When C replacing O adjacent to a H interstitial defect in beta-gallium(III) oxide (C2/m) (q = +1, 3-fold coordinated O site, host O–Ga bond lengths 1.84–1.94 Å) is calculated with DFT (r2SCAN), the Bader charge on a single Ga atom at 2.7 Å from the defect centre, the lower of 2 distinct values there is 1.82 e, the Bader charge on a single Ga atom at 2.7 Å from the defect centre, the higher of 2 distinct values there is 1.99 e, the average Bader charge of 2 Ga atoms 3.2 Å from the defect center is 1.98 e, the Bader effective charge of an individual Ga atom at a distance of 3.4 Å from the defect center is 1.70 e, the Bader effective charge of an individual Ga atom at a distance of 3.5 Å from the defect center is 1.91 e and the average Bader charge of 2 O atoms 3.7 Å from the defect center is -1.31 e. We ran r2SCAN on r2SCAN+rVV10 geometries on a surface Ga atom (bonded to 3 N, and to C of the adsorbate; 0.2 Å above the adsorbate-free surface's top heavy atom) beside reacted SiMe3(NMe2) (split into C4H12NSi (on Ga and N) and CH3 (on Ga)) on bare GaN(10-10) (coverage 1.01 per nm²) (remark: other products may be lower) and found that its net Bader charge of the gallium atom in the ground state is 1.50 e and its Bader charge on Ga in the core-hole state, including the charge of the hole is 1.80 e. We ran r2SCAN on r2SCAN+rVV10 geometries on a surface Ga atom (bonded to 4 O, and to N of the adsorbate; 0.7 Å below the adsorbate-free surface's top heavy atom) beside reacted ZrCp(NMe2)3 (turned into C11H24N3Zr (with H from the slab, on Ga and O)) on amorphous InGaZnO4 surface with OH at an areal density of 6.9 nm⁻² (θ = 0.86 nm⁻²) (remark: one small patch, and a learned potential made the glass; the surface is metastable, as it has a lower form; other products may be lower) and found that its net Bader charge of the gallium atom in the ground state is 1.89 e and its Bader charge on Ga in the core-hole state, including the charge of the hole is 2.26 e.